Simulation summary

[r2SCAN with HSE06's shift] a-La0.57Zr0.43Ox (remark: a learned potential made the glass): calculated Tauc gap energy ET = 5.17 eV, refractive index n at λ = 633 nm = 2.096
[r2SCAN with HSE06's shift] a-Ge–Te–Se (10 at.% Ge, 51 at.% Te and 39 at.% Se) (remark: a learned potential made the glass): refractive index n at λ = 1550 nm = 3.953
[r2SCAN+rVV10] a-ZrTiTaOx (Zr:Ti:Ta = 84:9:7) (remark: a learned potential made the glass): density (d) = 5.605 g/cm³, elastic modulus = 130 GPa, average cation CN = 6.36, bond length (mean) = 2.102 Å, formation energy relative to the pure elements = -3.59 eV per atom
[r2SCAN+rVV10] a-Zn0.61Sn0.32Al0.07Ox (remark: a learned potential made the glass): density (d) = 5.915 g/cm³, elastic modulus = 110 GPa, average cation CN = 4.86, bond length (mean) = 2.009 Å, formation energy relative to the pure elements = -1.78 eV per atom